At the DD-RSH-CAM level, Taᵢ in Al₄AsSb₃ [P4̄3m, No. 215] (ordered alloy) shows a minimum Ta–Al interatomic distance in charge state +2 of 2.82 angstrom.